First-principles data

At the r2SCAN+rVV10 level, the band of the bend of OH bonded to two Hf (the 3rd highest in wavenumber of 3 such; 3 modes per cell) at the reacting site before the step O-H* + HfCl4 → O-HfCl3* + HCl on hydroxylated monoclinic HfO2(001), with 7.6 bridging OH per nm² (1.1 nm² cell) (remark: such values missed their lab check in r2SCAN+rVV10; less sure, as it couples to atoms that were held) shows an intensity-weighted band centre (harmonic) of 630 cm⁻¹.

At the DFT-r2SCAN level, interstitial Si in alpha-quartz SiO2 in P3221 (charge +4, C1 symmetry, local vibrational mode: the only one found about its light atoms, mostly of atoms other than the defect's Si, in a phonon gap) (remark: its lab check passed, but had no case like this; further local modes may be missing) shows a harmonic vibrational wavenumber of 935 cm⁻¹.